Computed values

## rhombohedral gallium vanadium oxide (GaVO3) (R-3, no. 148)
r²SCAN+rVV10 results
V/N: 9.8 Å^3/atom